Relaxed structures from a DFT study of interstitial O near the interface of amorphous HfO2 on amorphous InGaZnO4

They can include metastable forms and reference structures, such as a clean host or a free molecule. Learned potentials proposed many of the starting structures, and made any amorphous part.

A periodic cell (Ga20Hf40In20O161Zn20, charge -1, net moment 1 μB), relaxed in r2SCAN:
261
Lattice="11 0 0 0 11 0 0 0 26.3517" pbc="T T T"
O 7.902 1.066 0.03
O 6.069 8.413 0.114
In 1.739 9.323 0.282
O 5.194 0.108 0.441
O 4.398 5.717 0.414
O 3.463 8.272 0.648
Ga 0.871 4.363 0.704
O 10.36 5.609 0.835
In 9.546 2.194 0.887
Zn 5.222 2.046 1.028
O 0.216 7.972 1.137
O 7.626 9.834 1.528
Zn 6.95 7.507 1.622
O 7.187 5.462 1.694
In 4.867 9.605 1.827
In 1.891 1.066 1.879
In 9.686 9.575 1.866
O 0.719 10.325 1.867
O 0.743 2.85 1.954
O 1.836 5.403 1.952
Zn 7.279 0.654 2.053
O 3.659 2.162 2.235
Ga 9.009 5.57 2.201
In 3.67 6.59 2.199
O 6.686 2.492 2.272
O 8.771 7.505 2.282
Ga 0.689 6.809 2.507
O 9.246 3.722 2.611
O 9.274 0.925 2.651
O 3.18 10.473 2.713
O 5.341 7.789 2.82
Zn 2.958 3.793 2.925
Zn 6.229 4.227 2.945
O 2.047 7.861 3.104
O 4.524 4.908 3.405
O 5.853 10.964 3.361
O 10.442 5.994 3.622
Ga 1.684 9.648 3.578
Zn 4.176 0.964 3.836
Zn 8.223 2.458 3.817
In 0.076 3.888 3.761
O 10.266 9.33 3.932
O 1.281 0.62 4.131
O 1.922 4.122 4.538
In 9.071 7.664 4.528
In 10.23 0.396 4.603
O 7.63 6.079 4.553
In 5.71 7.216 4.818
Ga 6.831 10.45 4.805
O 6.899 3.351 4.955
O 3.625 6.679 5.012
O 7.229 8.71 4.99
O 8.22 0.699 5.212
O 10.225 2.656 5.188
O 3.853 2.338 5.338
O 1.929 9.283 5.448
O 3.839 10.684 5.397
In 3.677 4.601 5.576
Ga 7.295 4.872 5.897
Zn 5.574 2.265 6.021
In 2.037 0.649 6.139
Ga 2.941 7.898 6.144
O 6.061 0.208 6.318
O 5.638 5.555 6.355
O 9.895 7.553 6.485
O 10.973 10.783 6.526
O 4.702 8.419 6.712
Zn 0.366 8.826 6.804
Ga 10.649 3.089 6.934
Ga 7.763 0.995 7.074
Ga 4.719 10.221 7.217
O 0.075 4.799 7.442
O 8.358 4.919 7.404
O 1.791 7.449 7.497
O 1.022 1.975 7.609
O 3.259 4.49 7.639
Ga 9.769 6.131 7.596
O 6.517 2.31 7.693
Zn 5.494 6.945 7.744
O 9.223 2.191 7.767
O 3.039 10.793 7.834
Zn 1.745 5.612 8.122
O 8.458 10.636 8.108
In 10.398 0.432 8.472
O 7.156 7.273 8.68
In 7.803 3.474 8.924
O 0.543 9.568 8.879
O 5.633 10.394 8.862
Zn 2.048 2.254 9.178
In 7.431 9.228 9.183
Ga 4.203 4.505 9.282
O 4.486 6.419 9.299
Ga 2.336 9.978 9.321
Zn 5.492 1.317 9.377
O 10.218 6.701 9.351
O 3.953 2.641 9.574
O 6.094 4.472 10.032
Ga 10.823 8.37 10.095
O 3.593 8.871 10.054
O 2.371 5.39 10.162
O 7.147 1.935 10.257
O 2.139 0.442 10.375
O 10.065 0.98 10.445
In 6.312 6.601 10.55
O 8.998 3.975 10.589
Ga 3.114 7.117 10.57
O 9.186 9.079 10.594
Ga 9.618 5.695 10.789
O 1.341 2.744 10.956
O 1.328 7.908 11.083
O 6.44 8.791 11.06
Ga 4.857 9.809 11.126
O 5.071 0.621 11.287
In 8.262 0.601 11.334
Zn 0.619 0.629 11.586
In 3.409 1.806 11.581
O 8.161 6.434 11.624
Zn 6.73 3.315 11.681
Ga 1.697 4.387 11.662
O 10.975 5.188 11.919
O 4.535 6.742 11.91
O 3.503 3.887 12.151
In 9.825 3.202 12.425
In 8.541 8.448 12.538
O 0.233 9.951 12.569
O 4.19 9.395 12.812
O 7.903 2.146 12.872
Ga 4.465 5.204 12.886
Ga 1.019 8.329 12.961
O 8.046 10.498 13.04
O 6.186 4.506 13.15
O 10.77 1.568 13.227
O 2.663 1.02 13.355
O 1.985 6.699 13.444
O 10.355 7.474 13.354
Zn 5.478 8.213 13.485
O 1.196 3.926 13.598
Zn 7.752 5.778 13.692
O 7.188 7.61 13.834
O 9.376 4.582 13.981
Zn 10.244 10.721 13.961
Hf 0.203 5.718 14.116
Zn 3.261 10.317 14.176
Hf 1.431 2.13 14.466
Hf 7.412 0.97 14.619
O 4.246 5.514 14.714
O 1.822 8.859 14.742
O 5.649 2.259 15.068
Hf 2.965 7.133 15.259
O 4.691 8.207 15.329
Hf 5.663 4.239 15.396
O 8.957 10.885 15.4
O 0.667 0.322 15.523
O 8.428 2.361 15.711
O 7.336 5.206 15.667
O 6.08 10.833 15.719
O 1.635 5.655 15.827
O 2.879 2.625 15.853
O 0.093 2.803 15.933
O 10.186 6.019 15.903
O 3.347 10.73 16.076
Hf 9.18 4.271 16.187
Hf 4.518 1.269 16.525
Hf 10 1.166 16.572
Hf 1.295 9.74 16.718
Hf 5.824 9.045 16.769
O 7.505 8.062 16.921
O 2.386 7.856 17.133
O 10.788 8.266 17.127
O 5.377 4.281 17.332
Hf 0.587 6.418 17.439
Hf 1.76 3.362 17.478
O 10.877 4.349 17.648
O 10.473 10.613 17.822
O 5.082 7.412 17.911
O 5.848 1.476 18.033
O 8.299 4.624 17.952
Hf 6.74 6.115 18.142
Hf 9.03 8.765 18.136
O 9.326 1.992 18.297
O 3.465 2.285 18.266
O 2.238 10.27 18.354
O 2.106 5.156 18.549
O 5.097 9.93 18.519
O 7.953 10.416 18.559
O 1.019 1.988 18.654
Hf 3.537 8.508 19.01
Hf 5.215 3.222 19.151
O 8.111 7.192 19.192
Hf 9.821 3.792 19.299
O 10.584 6.142 19.312
Hf 9.665 0.433 19.642
Hf 6.308 0.258 19.748
Hf 2.553 0.85 19.681
O 5.835 5.301 19.691
O 1.659 7.785 19.688
O 9.973 8.948 19.97
O 6.842 2.511 20.16
O 4.557 1.28 20.368
Hf 1.384 5.781 20.372
O 8.623 4.79 20.524
O 0.508 0.18 20.607
O 4.26 7.603 20.649
O 2.997 9.937 20.612
O 0.42 4.047 20.712
O 9.682 2.22 20.764
O 4.158 3.838 20.781
O 8.108 0.181 20.923
Hf 9.259 6.698 20.909
Hf 0.786 9.135 21.043
O 2.266 2.008 21.377
O 5.987 9.929 21.437
Hf 4.677 5.728 21.584
Hf 7.544 3.545 21.737
O 0.163 7.033 21.746
Hf 0.377 2.256 21.872
O 7.913 7.84 21.853
O 2.55 5.942 21.981
Hf 4.125 2.341 22.315
O 6.519 5.209 22.272
Hf 4.187 9.234 22.251
Hf 7.906 9.789 22.397
O 2.081 8.701 22.6
O 10.086 9.554 22.567
O 4.03 0.235 22.83
O 8.963 5.644 22.84
O 6.159 2.433 22.864
O 5.095 7.387 23.074
O 4.155 4.298 23.201
O 8.709 2.911 23.27
O 0.607 0.827 23.439
O 0.407 3.416 23.508
Hf 1.539 6.974 23.453
Hf 7.256 6.731 23.553
O 8.525 0.116 24.001
O 7.247 8.771 24.11
O 3.26 2.129 24.284
Hf 9.68 4.452 24.358
Hf 10.407 10.426 24.378
O 6.127 0.32 24.546
O 3.987 9.275 24.49
Hf 7.303 2.015 24.585
O 0.103 6.039 24.59
O 2.965 6.349 24.69
Hf 4.127 0.25 24.864
O 5.91 5.847 24.877
O 0.627 8.645 24.902
Hf 1.198 2.077 24.989
Hf 4 4.358 25.169
O 8.507 6.369 25.227
Hf 4.597 7.429 25.313
O 8.225 3.635 25.617
O 5.559 3.066 25.723
Hf 7.27 10.042 25.785
O 10.796 0.823 25.908
O 10.744 3.359 25.902
Hf 10.165 7.293 25.868
O 9.3 9.264 25.902
O 2.259 3.701 25.997
O 2.377 0.392 26.096
Zn 6.816 4.824 26.272

A periodic cell (Ga20Hf40In20O161Zn20, net moment 2 μB), relaxed in r2SCAN:
261
Lattice="11 0 0 0 11 0 0 0 26.3517" pbc="T T T"
O 7.877 1.03 0.093
O 6.081 8.416 0.138
In 1.737 9.32 0.267
O 5.2 0.115 0.44
O 4.402 5.73 0.414
O 3.464 8.278 0.645
Ga 0.887 4.374 0.708
O 10.363 5.616 0.846
In 9.545 2.231 0.884
Zn 5.18 2.07 0.995
O 0.213 7.979 1.136
Zn 6.918 7.45 1.627
O 7.596 9.876 1.577
O 7.186 5.43 1.707
In 4.852 9.601 1.807
In 9.7 9.589 1.847
In 1.884 1.077 1.864
O 0.737 10.326 1.871
Zn 7.248 0.689 2.007
O 0.731 2.855 1.956
O 1.835 5.41 1.966
O 3.649 2.176 2.211
O 6.69 2.489 2.218
Ga 9.015 5.577 2.204
In 3.675 6.585 2.206
O 8.745 7.524 2.233
Ga 0.695 6.825 2.506
O 9.239 0.923 2.637
O 9.249 3.729 2.622
O 3.205 10.5 2.721
O 5.338 7.803 2.822
Zn 2.973 3.796 2.942
Zn 6.266 4.208 3.004
O 2.057 7.874 3.095
O 5.899 0.031 3.323
O 4.545 4.904 3.389
O 10.427 6.022 3.61
Ga 1.716 9.659 3.569
Zn 4.18 1.004 3.824
In 0.09 3.909 3.761
Zn 8.321 2.463 3.894
O 10.239 9.328 3.908
O 1.28 0.615 4.131
O 1.928 4.135 4.542
O 7.627 6.1 4.54
In 9.065 7.676 4.531
In 10.237 0.369 4.602
In 5.708 7.239 4.827
Ga 6.851 10.477 4.79
O 6.92 3.385 4.905
O 3.626 6.681 4.989
O 7.227 8.735 4.958
O 8.236 0.716 5.213
O 10.216 2.66 5.17
O 3.912 2.395 5.278
O 1.943 9.29 5.439
O 3.861 10.729 5.386
In 3.689 4.612 5.581
Ga 7.304 4.893 5.892
Zn 5.599 2.285 6.014
Ga 2.942 7.893 6.133
In 2.01 0.583 6.152
O 6.068 0.22 6.297
O 5.645 5.569 6.345
O 9.893 7.543 6.48
O 10.96 10.753 6.524
O 4.711 8.419 6.685
Zn 0.366 8.8 6.825
Ga 10.654 3.076 6.929
Ga 7.769 0.988 7.088
Ga 4.737 10.22 7.209
O 0.084 4.787 7.427
O 8.366 4.909 7.392
O 1.793 7.435 7.477
O 1.027 1.953 7.592
O 3.267 4.488 7.636
Ga 9.778 6.12 7.595
O 6.536 2.321 7.672
O 9.233 2.18 7.765
Zn 5.492 6.949 7.75
O 3.045 10.756 7.824
Zn 1.748 5.601 8.13
O 8.467 10.617 8.093
In 10.399 0.416 8.481
O 7.157 7.269 8.678
O 5.654 10.401 8.836
In 7.808 3.473 8.926
O 0.55 9.553 8.873
Zn 2.047 2.244 9.171
In 7.438 9.223 9.189
Ga 4.206 4.498 9.285
O 4.487 6.413 9.297
O 10.228 6.689 9.346
Ga 2.344 9.963 9.328
Zn 5.487 1.308 9.384
O 3.954 2.63 9.564
O 6.096 4.466 10.029
Ga 10.827 8.359 10.098
O 3.608 8.865 10.056
O 7.146 1.928 10.248
O 2.37 5.386 10.156
O 2.133 0.437 10.363
O 10.062 0.97 10.447
O 9.002 3.969 10.586
In 6.314 6.597 10.552
Ga 3.119 7.11 10.575
O 9.191 9.069 10.592
Ga 9.62 5.69 10.789
O 1.344 2.736 10.948
O 1.338 7.91 11.081
O 6.443 8.791 11.059
Ga 4.856 9.797 11.15
O 5.064 0.609 11.283
In 8.258 0.6 11.339
Zn 0.619 0.624 11.587
In 3.404 1.801 11.578
O 8.163 6.43 11.621
Zn 6.728 3.312 11.681
Ga 1.697 4.38 11.658
O 10.976 5.181 11.918
O 4.538 6.736 11.908
O 3.508 3.884 12.136
In 9.822 3.199 12.429
In 8.547 8.444 12.54
O 0.235 9.948 12.572
O 4.191 9.383 12.829
O 7.898 2.145 12.87
Ga 4.464 5.199 12.886
Ga 1.022 8.327 12.964
O 8.052 10.496 13.044
O 10.769 1.565 13.226
O 6.186 4.503 13.151
O 10.36 7.468 13.349
O 2.66 1.013 13.353
O 1.988 6.698 13.445
Zn 5.484 8.206 13.502
O 1.202 3.921 13.595
Zn 7.753 5.774 13.692
O 7.196 7.606 13.836
O 9.377 4.579 13.982
Zn 10.241 10.717 13.963
Hf 0.206 5.714 14.114
Zn 3.256 10.315 14.183
Hf 1.43 2.126 14.465
Hf 7.412 0.969 14.623
O 4.245 5.509 14.713
O 1.821 8.855 14.748
O 5.651 2.258 15.071
Hf 2.966 7.128 15.261
O 4.694 8.199 15.34
Hf 5.664 4.238 15.396
O 8.957 10.885 15.407
O 0.665 0.317 15.53
O 8.43 2.361 15.713
O 7.336 5.207 15.671
O 6.08 10.833 15.725
O 1.636 5.65 15.829
O 2.879 2.618 15.853
O 0.097 2.8 15.936
O 10.187 6.019 15.9
O 3.348 10.723 16.083
Hf 9.177 4.273 16.187
Hf 4.516 1.267 16.524
Hf 10 1.165 16.576
Hf 1.293 9.736 16.718
Hf 5.821 9.048 16.773
O 7.504 8.068 16.928
O 2.385 7.852 17.138
O 10.786 8.266 17.134
O 5.376 4.286 17.334
Hf 0.585 6.416 17.435
Hf 1.756 3.36 17.475
O 10.875 4.349 17.648
O 10.462 10.612 17.837
O 5.079 7.415 17.922
O 5.843 1.477 18.038
O 8.299 4.628 17.958
Hf 6.736 6.117 18.141
Hf 9.028 8.769 18.141
O 9.324 1.999 18.303
O 3.46 2.284 18.268
O 2.232 10.265 18.361
O 5.091 9.932 18.529
O 2.104 5.152 18.551
O 7.95 10.418 18.578
O 1.016 1.987 18.659
Hf 3.534 8.506 19.006
Hf 5.207 3.224 19.145
O 8.108 7.193 19.193
Hf 9.816 3.805 19.299
O 10.585 6.135 19.318
Hf 9.649 0.446 19.645
Hf 6.298 0.259 19.75
Hf 2.545 0.851 19.677
O 5.832 5.302 19.696
O 1.66 7.782 19.694
O 9.97 8.919 19.988
O 6.83 2.511 20.165
O 4.547 1.279 20.374
Hf 1.383 5.774 20.368
O 8.624 4.804 20.536
O 0.489 0.183 20.616
O 2.98 9.933 20.62
O 0.422 4.042 20.716
O 4.257 7.608 20.658
O 9.659 2.235 20.775
O 4.148 3.84 20.779
O 8.099 0.186 20.939
Hf 9.26 6.72 20.903
Hf 0.794 9.132 21.036
O 2.259 2.002 21.382
O 5.977 9.93 21.446
Hf 4.678 5.727 21.577
Hf 7.547 3.545 21.724
O 0.164 7.04 21.752
Hf 0.368 2.255 21.864
O 7.899 7.846 21.858
O 2.548 5.941 21.983
Hf 4.181 9.227 22.245
Hf 4.114 2.342 22.305
O 6.518 5.205 22.274
Hf 7.896 9.792 22.402
O 2.071 8.704 22.615
O 10.052 9.57 22.592
O 4.018 0.234 22.83
O 6.158 2.431 22.876
O 8.968 5.66 22.853
O 5.096 7.383 23.082
O 4.155 4.298 23.198
O 8.69 2.926 23.284
Hf 1.532 6.971 23.443
O 0.592 0.83 23.451
O 0.396 3.418 23.505
Hf 7.254 6.722 23.546
O 8.503 0.132 24.045
O 7.247 8.764 24.125
O 3.251 2.133 24.281
Hf 9.681 4.452 24.361
Hf 10.4 10.438 24.389
O 6.115 0.316 24.542
O 3.988 9.274 24.496
Hf 7.28 2.016 24.572
O 0.097 6.049 24.602
O 2.967 6.352 24.692
Hf 4.11 0.251 24.851
O 5.912 5.839 24.882
O 0.596 8.662 24.911
Hf 1.194 2.092 24.986
Hf 4.002 4.367 25.161
O 8.494 6.337 25.249
Hf 4.594 7.425 25.307
O 5.567 3.068 25.705
O 8.249 3.584 25.66
Hf 7.246 10.037 25.767
O 10.777 0.85 25.925
O 10.762 3.386 25.902
Hf 10.147 7.289 25.879
O 9.276 9.276 25.949
O 2.273 3.702 26.007
O 2.367 0.391 26.091
Zn 6.84 4.815 26.262

A periodic cell (Ga20Hf40In20O161Zn20, charge -2), relaxed in r2SCAN:
261
Lattice="11 0 0 0 11 0 0 0 26.3517" pbc="T T T"
O 7.933 1.129 0.036
O 6.091 8.44 0.052
O 4.386 5.775 0.323
In 1.717 9.379 0.257
O 5.223 0.125 0.46
O 3.466 8.364 0.606
Ga 0.883 4.359 0.705
O 10.353 5.607 0.771
In 9.633 2.131 0.932
Zn 5.282 2.065 1.023
O 0.202 8.01 1.131
O 7.634 9.867 1.521
O 7.225 5.481 1.573
Zn 6.951 7.53 1.567
O 0.711 2.804 1.912
O 1.805 5.447 1.916
In 9.694 9.569 1.881
In 4.865 9.676 1.881
O 0.782 10.348 1.901
In 1.961 1.091 1.97
Ga 9.022 5.548 2.145
In 3.622 6.647 2.062
Zn 7.301 0.652 2.176
O 3.71 2.187 2.21
O 8.769 7.487 2.235
O 6.684 2.498 2.367
Ga 0.695 6.84 2.497
O 9.271 3.708 2.587
O 9.292 0.889 2.672
O 5.32 7.833 2.72
Zn 6.262 4.288 2.819
O 3.251 10.533 2.917
O 2.069 7.888 3.07
Zn 3.307 3.763 3.201
O 4.682 5.214 3.275
O 5.905 10.918 3.491
O 10.451 5.987 3.582
Ga 1.689 9.646 3.602
In 0.141 3.877 3.725
Zn 8.265 2.517 3.88
O 10.253 9.275 3.925
Zn 4.295 1.041 3.951
O 1.264 0.609 4.191
O 7.628 5.852 4.434
O 1.954 4.163 4.539
In 9.053 7.55 4.48
In 10.216 0.35 4.622
In 5.651 6.978 4.615
O 4.343 2.972 4.825
O 7.187 8.473 4.838
Ga 6.876 10.248 4.898
O 3.556 6.693 5.097
O 8.237 0.547 5.245
O 10.27 2.64 5.155
O 7.145 3.104 5.292
O 1.886 9.282 5.459
In 3.605 4.71 5.746
O 4.059 0.599 5.921
Ga 7.285 4.787 5.905
Zn 5.438 2.219 6.115
In 1.955 0.422 6.22
Ga 2.909 7.95 6.23
O 5.645 5.563 6.346
O 9.837 7.483 6.462
O 6.388 10.628 6.614
O 10.865 10.712 6.58
O 4.619 8.501 6.732
Zn 0.29 8.766 6.823
Ga 10.635 3.047 6.917
Ga 7.752 0.907 7.08
Ga 4.675 10.299 7.287
O 0.031 4.756 7.468
O 8.277 4.934 7.47
O 1.713 7.419 7.528
O 0.982 1.907 7.644
Ga 9.719 6.091 7.611
O 6.41 2.126 7.746
O 9.188 2.179 7.738
O 3.154 4.414 7.74
Zn 5.458 7.019 7.678
O 2.878 10.464 7.848
Zn 1.669 5.606 8.198
O 8.425 10.776 8.42
In 10.404 0.456 8.545
O 7.108 7.308 8.653
In 7.759 3.408 8.89
O 0.441 9.551 8.941
O 5.457 10.387 9.057
Zn 2.04 2.227 9.188
In 7.327 9.252 9.167
Ga 4.181 4.491 9.33
O 4.464 6.402 9.264
Zn 5.476 1.324 9.446
O 10.168 6.679 9.362
Ga 2.242 9.855 9.419
O 3.931 2.618 9.606
O 6.062 4.445 10.031
Ga 10.733 8.345 10.132
O 3.551 8.81 10.133
O 2.358 5.373 10.21
O 7.146 1.929 10.285
O 2.153 0.403 10.384
O 10.086 1.063 10.524
In 6.292 6.585 10.504
O 8.952 3.95 10.57
Ga 3.105 7.08 10.603
O 9.12 9.083 10.638
Ga 9.58 5.656 10.79
O 1.351 2.715 10.978
O 1.271 7.894 11.077
O 6.414 8.762 11.082
Ga 4.849 9.84 11.083
In 8.261 0.532 11.284
O 5.106 0.647 11.416
Zn 0.65 0.631 11.623
In 3.41 1.785 11.606
O 8.123 6.402 11.619
Zn 6.725 3.282 11.688
Ga 1.688 4.357 11.697
O 10.945 5.143 11.911
O 4.542 6.701 11.91
O 3.505 3.862 12.164
In 9.796 3.147 12.378
In 8.479 8.419 12.543
O 0.231 9.952 12.576
O 4.169 9.388 12.782
O 7.897 2.108 12.869
Ga 4.475 5.172 12.89
Ga 0.992 8.32 12.953
O 8.057 10.485 13.038
O 6.188 4.468 13.162
O 10.754 1.568 13.266
O 10.328 7.455 13.338
O 2.624 0.996 13.359
O 1.967 6.687 13.424
Zn 5.447 8.185 13.425
O 1.208 3.924 13.605
Zn 7.745 5.75 13.678
O 7.147 7.574 13.847
Zn 10.186 10.71 13.928
O 9.367 4.549 13.966
Hf 0.179 5.703 14.095
Zn 3.26 10.297 14.156
Hf 1.414 2.12 14.47
Hf 7.396 0.967 14.597
O 4.239 5.498 14.713
O 1.805 8.844 14.731
O 5.634 2.25 15.069
Hf 2.953 7.125 15.238
O 4.676 8.197 15.3
Hf 5.661 4.229 15.393
O 8.932 10.871 15.398
O 0.658 0.32 15.524
O 8.412 2.353 15.696
O 7.333 5.2 15.668
O 6.06 10.827 15.703
O 1.626 5.648 15.813
O 2.874 2.61 15.853
O 0.081 2.801 15.937
O 10.174 6.011 15.885
O 3.334 10.715 16.057
Hf 9.178 4.256 16.174
Hf 9.986 1.154 16.549
Hf 4.511 1.251 16.521
Hf 5.817 9.033 16.73
Hf 1.298 9.744 16.7
O 7.506 8.063 16.899
O 2.385 7.854 17.118
O 10.783 8.268 17.102
O 5.373 4.293 17.328
Hf 0.581 6.422 17.416
Hf 1.761 3.367 17.47
O 10.882 4.357 17.638
O 10.477 10.613 17.807
O 8.302 4.616 17.94
O 5.084 7.416 17.891
O 5.856 1.491 18.018
Hf 6.747 6.116 18.114
Hf 9.028 8.774 18.112
O 9.327 1.991 18.274
O 3.467 2.286 18.259
O 2.236 10.286 18.34
O 2.11 5.163 18.534
O 5.098 9.945 18.479
O 7.955 10.424 18.538
O 1.02 2.013 18.666
Hf 3.544 8.523 18.986
Hf 5.222 3.233 19.14
O 8.119 7.197 19.166
Hf 9.832 3.784 19.282
O 10.593 6.164 19.29
Hf 9.683 0.435 19.624
Hf 6.32 0.272 19.721
Hf 2.559 0.864 19.675
O 5.842 5.316 19.671
O 1.669 7.803 19.671
O 9.974 8.972 19.946
O 6.853 2.539 20.151
O 4.571 1.3 20.356
Hf 1.389 5.795 20.351
O 8.638 4.797 20.496
O 0.526 0.185 20.593
O 4.27 7.62 20.62
O 3.018 9.957 20.589
O 9.718 2.216 20.727
O 0.42 4.071 20.71
O 4.16 3.858 20.762
O 8.115 0.206 20.897
Hf 9.265 6.704 20.882
Hf 0.792 9.147 21.018
O 2.275 2.022 21.374
O 5.998 9.948 21.405
Hf 4.682 5.752 21.56
Hf 7.553 3.579 21.727
O 0.163 7.056 21.719
O 7.929 7.863 21.822
Hf 0.385 2.274 21.871
O 2.555 5.969 21.954
O 6.525 5.245 22.243
Hf 4.198 9.268 22.231
Hf 4.142 2.364 22.303
Hf 7.922 9.808 22.37
O 10.088 9.577 22.545
O 2.083 8.733 22.576
O 4.061 0.269 22.818
O 8.963 5.647 22.81
O 6.184 2.467 22.865
O 5.101 7.433 23.04
O 8.781 2.897 23.193
O 4.161 4.32 23.176
O 0.615 0.846 23.436
Hf 1.54 7.005 23.428
O 0.45 3.437 23.501
Hf 7.269 6.77 23.528
O 8.538 0.16 23.98
O 7.259 8.822 24.074
O 3.274 2.146 24.27
Hf 9.718 4.457 24.313
Hf 10.411 10.437 24.364
Hf 7.375 2.02 24.547
O 3.993 9.318 24.451
O 6.141 0.364 24.564
O 0.103 6.067 24.554
O 2.968 6.394 24.644
O 5.911 5.89 24.816
Hf 4.148 0.281 24.862
O 0.629 8.668 24.88
Hf 1.22 2.078 24.999
Hf 3.995 4.386 25.145
O 8.505 6.448 25.185
Hf 4.61 7.476 25.267
O 8.202 3.703 25.475
O 5.55 3.119 25.741
Hf 7.281 10.077 25.793
O 10.838 0.785 25.907
O 10.731 3.338 25.888
Hf 10.166 7.307 25.852
O 9.305 9.294 25.89
O 2.249 3.732 25.958
O 2.418 0.429 26.115
Zn 6.809 4.845 26.18
